Simulation summary

clean NiSi(010) (Pnma setting, b the shortest axis), Br atom (in Br3Ti; bonded to Ti, and to Ni of the surface; one of 2 alike) of reacted TiBr4 (split into Br3Ti (on Ni and Si) and Br (on Si)), at a coverage of 0.89/nm² by r2SCAN+rVV10 (remark: the thin slab distorts; the surface is metastable, as it has a lower form; other products may be lower) -> interatomic distance between bonded Br and Ti atoms 2.48 Å, distance from adsorbate Br to the bonded surface Ni atom 2.48 Å, height along the surface normal, measured from the adsorbate-free slab's topmost heavy atom 2.7 Å
bare, unpassivated (100) TiN, Br atom (bonded to Ti of the surface; one of 2 alike) of reacted Br2 (split into 2 × Br (on Ti)), at a coverage of 0.86/nm² by r2SCAN+rVV10 (remark: other products may be lower) -> distance from adsorbate Br to the bonded surface Ti atom 2.50 Å, height along the surface normal, measured from the adsorbate-free slab's topmost heavy atom 2.6 Å